NaTaF6 (Fm-3m)
functional: PBEsol+D3(BJ)-ATM
E$_{form}$: -3.19 eV per atom

HfTaW2C4 (Cmmm)
functional: HSE06
E$_{form}$: -0.32 eV per atom

LaO$_4$Ta (#36)
functional: LDA
remark: doubtful: it includes the strain energy of another functional's geometry
E$_{form}$: -3.58 eV per atom

As$_2$BeCs$_4$ (#166)
functional: BEEF-vdW
E$_{form}$: -0.41 eV per atom